Calculated properties

According to r2SCAN, CoCuF3 (R-3c) has a largest local spin magnetic moment μ_spin of 2.750 μ_B.

At the PBEsol level, MoAl5 (P6322) (-1% uniaxial strain along [0001]) shows a computed band gap of 0.00 eV.